Computed values

We ran isotropic Eliashberg theory in r2SCAN on MoZn3 intermetallic in Pm-3m and found that its superconducting temperature by isotropic Eliashberg theory in r2SCAN, with any correction for spin-orbit coupling is 0.0 K.
When Sc2MgSi2 in P4/mbm is calculated with isotropic Eliashberg theory in r2SCAN, the superconducting temperature by isotropic Eliashberg theory in r2SCAN, with any correction for spin-orbit coupling is 0.0 K.
We ran isotropic Eliashberg theory in r2SCAN on SrAgIn4 intermetallic in Cmcm and found that its superconducting temperature by isotropic Eliashberg theory in r2SCAN, with any correction for spin-orbit coupling is 0.7 K.
We ran isotropic Eliashberg theory in r2SCAN on Ni3RhZn4 intermetallic in Pmmm and found that its superconducting temperature by isotropic Eliashberg theory in r2SCAN, with any correction for spin-orbit coupling is 0.0 K.
When HgPb4 in I4/m (spin-orbit: if heavy) is calculated with Eliashberg theory (on r2SCAN's linear response, with PBEsol's spin-orbit correction), the superconducting temperature by isotropic Eliashberg theory in r2SCAN, with any correction for spin-orbit coupling is 6.9 K, the superconducting temperature by anisotropic Eliashberg theory in r2SCAN, with any correction for spin-orbit coupling is 7.0 K, the electron-phonon coupling λ is 2.36, the logarithmic mean energy of the phonons that couple is 3.31 meV, the Sommerfeld coefficient γ in r2SCAN, with any correction for spin-orbit coupling is 19.30 mJ/(mol K²) and the London penetration depth without defects in r2SCAN, with any correction for spin-orbit coupling is 57 nm.
When the lanthanum ruthenium aluminum boride LaRu2Al2B in P4/mmm is calculated with isotropic Eliashberg theory in r2SCAN, the superconducting temperature by isotropic Eliashberg theory in r2SCAN, with any correction for spin-orbit coupling is 0.0 K.
When Y2ZrN3 in P-3m1 is calculated with isotropic Eliashberg theory in r2SCAN, the superconducting temperature by isotropic Eliashberg theory in r2SCAN, with any correction for spin-orbit coupling is 0.9 K.
When Y2Ni in Pnma (spin-orbit: if heavy) is calculated with isotropic Eliashberg theory in r2SCAN, the superconducting temperature by isotropic Eliashberg theory in r2SCAN, with any correction for spin-orbit coupling is 1.9 K.